First-principles data

r²SCAN gives interstitial Zn in Ga7AlAs8 in F-43m (an ordered alloy) (remark: this charge state isn't settled) a net atomic charge of Zn from Bader analysis, defect charge state 0 of 0.04 e.
r2SCAN+rVV10 gives a neutral Zn atom on Ga's site in bare GaP(110) (slab model with a 1.25 nm² lateral cell) a Zn Bader charge, top atomic layer of 0.62 e, a Bader charge of the Zn atom in the second atomic layer of 0.64 e, a Bader charge of Zn in the second subsurface layer of 0.64 e, an atoms-in-molecules charge of Zn, fourth atomic layer of 0.65 e and a net Bader charge on the Zn atom in the sixth atomic layer of 0.65 e.